r²SCAN with HSE06 band edges gives the zinc vacancy in 10H-ZnS (P63mc) (Wyckoff site 2b, x = 1/3, y = 2/3, z = 0.1) a transition level above valence band (-1/-2) of 1.33 eV and a transition level below conduction band (-1/-2) of 2.05 eV. DD-RSH-CAM gives the hydrogen interstitial in CdZnSe2 (Pmn21) a transition level above valence band (+1/-1) of 1.79 eV and a transition level below conduction band (+1/-1) of 0.62 eV. HSE06 predicts that a zinc atom occupying an indium lattice site in zinc-blende InP (F-43m) has a transition level above valence band (0/-1) of 0.04 eV and a transition level below conduction band (0/-1) of 1.37 eV. As measured, InP (F-43m) has a defect level above the valence band of 46.4 meV (for Zn, acceptor, In site) and a defect level above the valence band of 46.6 meV, or 0.0466 eV (for Zn, acceptor). DD-RSH-CAM predicts that the hydrogen interstitial in BaTaF7 (Pa-3) has a transition level above valence band (+1/-1) of 8.77 eV and a transition level below conduction band (+1/-1) of 2.94 eV. r²SCAN with HSE06 band edges predicts that Ge vacancy in CuGePS (R3m) has a transition level above valence band (0/-1) of 0.05 eV, a transition level below conduction band (0/-1) of 0.59 eV, a transition level above valence band (-1/-2) of 0.19 eV and a transition level below conduction band (-1/-2) of 0.45 eV. r²SCAN with HSE06 band edges gives the lanthanum self-interstitial in H-type La2Si2O7 (P-1) (remark: further charges may be stable) a transition level above valence band (+3/+2) of 4.58 eV, a transition level below conduction band (+3/+2) of 2.26 eV, a transition level above valence band (+2/+1) of 4.71 eV and a transition level below conduction band (+2/+1) of 2.13 eV. r²SCAN with HSE06 band edges gives Si on Ga's site in CdGaON (Pca21) a transition level above valence band (+1/0) of 1.63 eV and a transition level below conduction band (+1/0) of 0.02 eV. HSE06 gives the hydrogen interstitial in Sc11Nb3O24 (P1) (remark: further charges may be stable) a transition level above valence band (+1/-1) of 3.83 eV and a transition level below conduction band (+1/-1) of 0.97 eV.